## tetragonal silver lanthanum double molybdate (LaAgMo₂O₈) (I-4)
r²SCAN + SOC results
spin splitting ΔEVB: 88 meV
spin-splitting parameter α of the valence band: 0.25 eV Å
SOC-induced conduction-band spin splitting: 0.00 meV

## tetragonal VMn₃Ir₁₂ (P4/mmm)
r2SCAN results
nearest-neighbour Ir–Ir distance: 2.67 Å
V–Ir nearest-neighbor distance: 2.67 Å
Mn–Ir nearest-neighbor distance: 2.70 Å

## orthorhombic BaLa₂ScO₅ (Immm)
r2SCAN results
remark: metallic, and in good metals electrons carry most of the heat
Pugh's ductility index (B/G): 2.07
compressional wave velocity: 5.73 km s⁻¹
S-wave velocity VS: 3.10 km s⁻¹
mean sound speed: 3.46 km s⁻¹
Debye temperature TD: 408 K
κph,min: 1.0 W/(m·K)

## monoclinic Ba₂Ti₃Ru₄O₁₈ (P2₁/c)
r2SCAN results
E above hull: 0.0 meV per atom
cohesion energy: 5.72 eV per atom
theoretical density: 5.67 g/cm3

## monoclinic Sr₃Pa₂PuP₆ (C2/m)
r²SCAN+rVV10 results
D(EF) with spin-orbit interaction: 0.63 per eV per atom

## orthorhombic Ti₃GeO₈ (C222)
r2SCAN results
dE_g/dP: 2.1 meV/GPa
computed ∂Eg/∂(ln V): -0.41 eV
computed direct-gap volume deformation potential aV: -0.11 eV
bulk modulus: 196 GPa

## tetragonal Sc₅Ir₄Pt (P4/mmm)
r2SCAN results
ε2 at 3 eV excluding the intraband (Drude) term: 6.8
ε2 at 5 eV excluding the intraband (Drude) term: 18

## rhombohedral Ag₃Mn₃VS₈ (R-3m)
r2SCAN results
net spin moment: 0.87 μ_B/atom